Computed values

With ωB97M-V//ωB97X-D3(BJ), we obtain for the gas-phase dissociation Mo(NtBu)(NMe2)⁺ → Mo(NtBu) + NMe2⁺ (remark: not checked against measurements; a ground state's spin is unsure; the ion is taken intact, though it has a lower isomer) a dissociation energy at 0 K of 5.97 eV.